Computed values

Ni_Si substitutional defect at the Σ11 (113) symmetric [11̄0]-tilt grain boundary in fluorite NiSi₂, one antisite atom per 0.72 nm² by GGA-PBEsol (remark: not checked against measurements) => E_seg at the most stable segregation site, relative to a substitutional site in bulk NiSi₂ (negative if bound) 0.18 eV